Task: estimate the PBEsol result for AgAuBa2Se2Te4Y2 (Amm2) (remark: doubtful).
Answer: direction-averaged optical dielectric constant 9.695 and polarization-averaged long-wavelength refractive index 3.114

Q: What does PBEsol give for PbSiO3 (Pm-3m) (-3% biaxial strain in the (001) plane)?
A: The direction-averaged optical dielectric constant is 6.076, the polarization-averaged long-wavelength refractive index is 2.465 and the double refraction (ne − no) is -0.039.
As measured, unstrained PbSiO3 (alamosite, P2/c) has a size of the birefringence of 0.021 (single crystal, at 589 nm). As measured, unstrained PbSiO3 (monoclinic) has a refractive index of 1.961 (at 589 nm, anisotropic crystal).

Task: estimate the AM05 result for zircon-type O4ScV (I4_1/amd).
Answer: direction-averaged optical dielectric constant 5.072, polarization-averaged long-wavelength refractive index 2.252 and double refraction (ne − no) 0.207

Q: What does PBEsol give for ScAl2F9 (P-3m1)?
A: The direction-averaged optical dielectric constant is 2.050, the polarization-averaged long-wavelength refractive index is 1.432 and the double refraction (ne − no) is 0.005.

Q: What does PBEsol give for ordered In0.25Ga0.75P (P3m1) (biaxially strained by -1.2% in the (10-10) plane) (remark: doubtful)?
A: The direction-averaged optical dielectric constant is 10.49 and the polarization-averaged long-wavelength refractive index is 3.239.

Task: estimate the PBEsol result for BiIn2Pt4SbTi4 (I-4) (ε = +4.5% along [110], all other strain components zero) (remark: doubtful).
Answer: direction-averaged optical dielectric constant 23.55 and polarization-averaged long-wavelength refractive index 4.853

Task: estimate the BLYP result for CaS3 (Aea2) (remark: doubtful).
Answer: direction-averaged optical dielectric constant 5.904 and polarization-averaged long-wavelength refractive index 2.430

Q: What does r2SCAN give for MgO3Sn (P2_1/m)?
A: The direction-averaged optical dielectric constant is 3.241 and the polarization-averaged long-wavelength refractive index is 1.800.

Task: estimate the AM05 result for K2Ba2BiSb (P-4m2) (1 + 1 superlattice) (remark: doubtful).
Answer: direction-averaged optical dielectric constant 6.469 and polarization-averaged long-wavelength refractive index 2.543

Q: What does PBEsol give for Li12SbAs3 (Pm-3m) (remark: doubtful)?
A: The direction-averaged optical dielectric constant is 9.043, the orientation-averaged phonon thermal conductivity at 300 K is 2.121 W/m-K, the average κL at 300 K (isotopically pure) is 2.131 W/m-K and the polarization-averaged long-wavelength refractive index is 3.007.

Q: What does r2SCAN give for O2Sr (Immm)?
A: The direction-averaged optical dielectric constant is 2.965 and the polarization-averaged long-wavelength refractive index is 1.722.

Task: estimate the BLYP result for HfLiPbRh (F-43m) (remark: doubtful).
Answer: direction-averaged optical dielectric constant 22.71 and polarization-averaged long-wavelength refractive index 4.766

Task: estimate the HLE16 result for AgAsBa2 (Fm-3m) (remark: doubtful).
Answer: direction-averaged optical dielectric constant 17.25 and polarization-averaged long-wavelength refractive index 4.153

Task: estimate the r2SCAN+D3(BJ)-ATM result for In2O3 (C2/m).
Answer: direction-averaged optical dielectric constant 4.853 and polarization-averaged long-wavelength refractive index 2.203
Experimentally, In2O3 (Ia-3) has an electronic permittivity of 4.5. Experimentally, In2O3 (cubic, Tl2O3 type, Ia-3) has a refractive index of 2.08 (at 589.3 nm).

Q: What does AM05+U give for wurtzite ZnTe (P63mc) (-2.4% biaxial strain in the (10-10) plane)?
A: The direction-averaged optical dielectric constant is 8.200 and the polarization-averaged long-wavelength refractive index is 2.864.
Experimentally, unstrained ZnTe (F-43m) has an electronic permittivity of 7.28 (300 K). Experimentally, unstrained ZnTe (cubic, point group -43m, F-43m) has a refractive index of 3.06 (single crystal, at 589 nm).

Task: estimate the PBEsol result for CaCdSn2P4 (I-4) (remark: doubtful).
Answer: direction-averaged optical dielectric constant 10.61 and polarization-averaged long-wavelength refractive index 3.257